First-principles data

r2SCAN meta-GGA run on NbFeSn (F-43m) finished: largest atom-resolved magnetic moment = 1.79 Bohr magnetons, μ0M = 0.21 T, magnitude of the spin polarisation P at the Fermi energy = 100 %, energy advantage of parallel spin alignment over the best alternative arrangement = 13 meV per magnetic atom
r2SCAN meta-GGA run on CrRhTe2 (P-3m1) finished: formation enthalpy = -0.32 eV per atom
r2SCAN meta-GGA run on KBaBiHfO6 (F-43m) finished: theoretical density = 7.57 g/cc, crystal binding energy relative to isolated atoms = 5.33 eV per atom
r2SCAN+rVV10 run on silver chromium telluride AgCrTe₂ (R3̄m, #166) finished: bulk modulus = 65 GPa